First-principles data

PET-OMat-S (machine-learned potential) gives Hf on the Sc site (HfSc) in Mg7Sc (Fm-3m) (1 in 8) a substitution energy of 0.74 eV.